Simulation summary

1. cubic K$_2$HgTe (#225): HSE calculated E$_g$ 2.38 eV
2. monoclinic Ag$_2$PtO$_3$ (#8), temperature: 900, bands: hse06, carriers: electrons, doping: 19: phonons at Γ and the response to a field (r2SCAN) static dielectric constant used in AMSET 11.9, effective energy of the polar optical phonons 31 meV
3. trigonal KTl$_2$La$_3$Se$_6$ (#164): r²SCAN formation energy per atom -1.81 eV per atom
4. tetragonal calcium chromate (CaCrO$_4$) (#141): r2SCAN+U total (electronic + ionic) dielectric constant 8.0
5. orthorhombic Ac$_2$BiO$_2$ (#64), temperature: 300, bands: hse06, doping: 20: Boltzmann transport in two models of scattering (r2SCAN's bands fitted to HSE06's, with spin-orbit coupling) two-signed thermoelectric power at T = 300 K -224 μV K⁻¹
6. tetragonal In$_2$AlSb$_3$ (#119): HSEsol total magnetic moment per atom 0.00 Bohr magnetons per atom
7. orthorhombic Y$_5$Bi$_2$O$_6$F$_9$ (#39): r²SCAN total magnetic moment per atom 0.00 Bohr magnetons per atom
8. orthorhombic Bi$_2$Se$_2$S (#62): AMSET without the carriers' screening of phonons (r2SCAN's bands fitted to HSE06's, with spin-orbit coupling) polar optical phonon (POP) fraction of intrinsic electron scattering at 600 K 97 %, AMSET n-type PF_best/PF_worst at 600 K and the optimal doping for the best axis 1.5, AMSET-calculated best-axis power factor (PF) at 600 K, maximized over electron concentration 6.0 μW/(cm K²), electrical conductivity at an electron concentration of 10¹⁹ cm⁻³ and 600 K (AMSET) 34 S/cm, μ$_e$ (n = 10¹⁹ cm⁻³, 600 K, AMSET) 21 cm2/V·s
9. Sr3Ga4Al3Ge16 (P-43n): r²SCAN volume 23.6 A^3/atom
10. monoclinic Cs$_7$Cu$_7$O$_{12}$(O$_2$)$_2$ (#12), temperature: 300: r2SCAN+U phonon thermal conductivity in the c direction at 300 K from the BTE with r2SCAN+U force constants 0.55 W/m-K
11. In3AsS3 (Cm): HSE06 with spin-orbit coupling where it matters, at 300 K n-type DOS effective mass m$_d$* at the HSE06 level 0.16 m0
12. c-boron arsenide, temperature: 300, mass of: B, mass: 27.0: Boltzmann equation in r2SCAN+rVV10, with B's mass set to 27 directionally averaged κ$_L$ at 300 K from the r2SCAN phonon BTE with one element's mass altered 214.54 W/m-K, r2SCAN Boltzmann-transport lattice thermal conductivity κ$_l$ along the best-conducting direction at 300 K after mass substitution on one element 214.54 W/m-K, lattice thermal conductivity along the least conductive direction at 300 K (BTE, r2SCAN, one element's atomic mass modified) 214.54 W/m-K, ratio of maximum to minimum directional lattice thermal conductivity at 300 K from the Boltzmann transport equation with r2SCAN and an altered atomic mass for one element 1.00, isotopically pure average lattice thermal conductivity at 300 K (r2SCAN, BTE, one element's mass changed) 238.33 W/m-K, mean phonon Γ/ω at 300 K (r2SCAN BTE, atomic mass of one species altered) 0.18 %